Simulation summary

When a surface Ga atom (bonded to 3 N, and to Cl of the adsorbate; 0.2 Å below the adsorbate-free surface's top heavy atom) beside reacted SiMe3Cl (split into C2H6ClSi (on Ga and N) and CH3 (on Ga)) on bare GaN(101̄0) surface (surface coverage 1.01 nm⁻²) is calculated with r2SCAN ΔSCF on r2SCAN+rVV10 geometries (remark: its lab check passed, but had no case like this; other products may be lower), the binding energy offset of the gallium 2p3/2 photoemission peak from the substrate's own peak is 0.46 eV, the initial-state contribution to the substrate-referenced gallium 2p3/2 binding-energy shift is 0.38 eV and the final-state (screening) contribution to the Ga 2p3/2 binding energy shift from the substrate line is 0.08 eV.

We ran PBEsol ΔSCF on r2SCAN+rVV10 geometries on a surface Ga atom (bonded to 4 O; 4.6 Å below the adsorbate-free surface's top heavy atom) beside the adsorbed product of the step O-H* + O-Mg(C5H5)* → (O)2Mg* + CpH (earlier: MgCp2 binds at O-H and loses Cp as CpH) on InGaZnO₄ (amorphous, 6.9 surface OH per nm²) (surface coverage 0.86 nm⁻²) (remark: its lab check passed, but had no case like this; one small patch, and a learned potential made the glass; the surface is metastable, as it has a lower form; the product may have lower forms) and found that its binding energy offset of the gallium 2p3/2 photoemission peak from the substrate's own peak is 0.09 eV.